[HSE06 ΔSCF on r²SCAN+rVV10 geometries] amorphous Al2O3 with 7.2 OH per nm², surface Al atom (bonded to 5 O, and to F of the adsorbate; 2.1 Å below the adsorbate-free surface's top heavy atom) beside intact adsorbed CH2F2, coverage 0.90 per nm² (remark: its lab check passed, but had no case like this; one small patch, and a learned potential made the glass; the surface is metastable, as it has a lower form; its calibration, in a metal, may not carry over): Al 2p3/2 core ionization energy (relative to the vacuum level of the surface with no adsorbate, calibrated using one experimental peak) = 80.08 eV